## tetragonal Zr$_{4}$PtCu (110) surface in No. 123, 7.0-Å-thick slab
r²SCAN results
⟨d$_{NN}$⟩: 2.761 Å
extent of the slab's atomic coordinates along the surface normal: 4.631 Å
shortest interatomic distance d$_{min}$: 2.708 Å

## AgAl3P2Te2 in P-4m2
HSE results
m$_{h}$* (harmonic average over directions): 0.607 m0

## Cr2TeO6, (001) film, about 9 Å thick, with Se for the outermost O
HSE results
total magnetic moment per atom: 0.70 μ_B/atom

## cubic HfAg$_{3}$S$_{4}$ in No. 215
r²SCAN results
density of electronic states g(E) within roughly 0.4 eV on either side of the Fermi level: 0.686 states/eV per atom

## cubic PdCu$_{2}$Al (110) surface in No. 216, 4.2-Å-thick slab
GGA-PBEsol results
surface energy per unit area: 1.61 J m-2

## orthorhombic Ca$_{2}$In (010) surface in No. 62, 8.0-Å-thick slab
GGA-PBEsol results
density of electronic states g(E) within roughly 0.2 eV on either side of the Fermi level: 1.001 states/eV per atom

## orthorhombic Rb$_{4}$AuBr$_{3}$ in No. 65, neutral Au on the Br site (site 2 of 2), supercell size: 32 atoms
vdW-DF3-opt2 results
calculated max. energy gap near E$_{F}$: 3.209 eV
calculated E$_{gap}$ (HOMO-LUMO): 3.209 eV

## rhombohedral CuGePS (11$\bar{2}$0) surface in No. 160, 9.3-Å-thick slab
r²SCAN results
E$_{vac}$ − E$_{VBM}$: 5.13 eV